First-principles data

At the r2SCAN level, monoclinic TaAuO₄ (space group P2₁/c) shows an E_f of -1.73 eV/atom.